DFT-r2SCAN gives Ta5Mo11 (Pm) a bulk modulus of 252 GPa.
r²SCAN+rVV10 predicts that Li3GdI3Br3 (Cm) has a bulk modulus of 17 GPa.